DFT results

## F$_{7}$SbZn (space group Imma)
HSE results
calculated band gap: 5.7 eV

## BPd$_{2}$ (space group Pnnm)
GGA-PBE results
net magnetic moment μ: 0.0 Bohr magnetons per atom

## Cs2LiScBr6 (space group P63mc)
r2SCAN+rVV10 results
net magnetic moment μ: 0.0 Bohr magnetons per atom

## Ca$_{2}$FN (space group I4$_{1}$/amd)
r2SCAN+rVV10 results
calculated band gap: 2.2 eV

## LuAuBi (space group F-43m)
r2SCAN+rVV10 results
theoretical density: 12.34 g/cm³
decomposition energy ΔE$_{d}$ (compound minus competing phases): 217 meV per atom
cohesive energy E$_{c}$: 4.20 eV atom⁻¹
DOS(E$_{F}$): 0.57 per eV per atom

## H$_{2}$N–Si(O)–O–Si–OH dimer on a surface strained by −1%
VASP (PBE, initial state) results
ΔE$_{B}$(N 1s): 0.07 eV
Si 2p chemical shift for the left atom: 0.82 eV

## YScAl2O6 (space group Pmc21)
r²SCAN results
theoretical density: 4.83 g/cm³
cohesive energy E$_{c}$: 6.82 eV atom⁻¹

## InPoTh (space group Pnma)
r²SCAN results
theoretical density: 9.70 g/cm³
decomposition energy ΔE$_{d}$ (compound minus competing phases): 151 meV per atom
cohesive energy E$_{c}$: 4.14 eV atom⁻¹
DOS(E$_{F}$): 0.57 per eV per atom

## CsF$_{6}$InZn (space group Imma)
r²SCAN results
volume: 17 Å³ per atom

## Ac$_{2}$AlRu$_{2}$ (131) (space group Cmce)
r²SCAN results
surface energy σ: 0.9 J/m^2

## Pb2ZnF6 (space group Cmce)
r²SCAN results
theoretical density: 8.02 g/cm³
decomposition energy ΔE$_{d}$ (compound minus competing phases): -6 meV per atom
cohesive energy E$_{c}$: 3.95 eV atom⁻¹

## ClNTh (space group P4/nmm)
HSE results
calculated direct gap E$_{g}$^dir: 3.92 eV